| formula | system | method | remark | harmonic O-H stretching frequency [1/cm] | d(O–H) [Å] | QTAIM charge of H [e] |
|---|---|---|---|---|---|---|
| hydrogen interstitial defect in amorphous In-Sn-Zn oxide of metal composition In:Sn:Zn = 1:1:1 | q = -1, H attached to an O that binds Zn at 1.95 Å, In at 2.27 Å and In at 2.44 Å, with the second-nearest O 1.98 Å from H | DFT-r2SCAN | a learned potential made the glass; this method's wavenumbers just missed their lab check | 3514 | 0.976 | 0.60 |
| hydrogen interstitial defect in a-In-Sc-O, In/Sc = 5/1 | charge +1 (hydroxyl), O–Sc bond lengths 2.13, 2.18 and 2.52 Å, H to next O 1.61 Å | DFT-r2SCAN | a learned potential made the glass; this method's wavenumbers just missed their lab check | 2834 | 1.010 | 0.61 |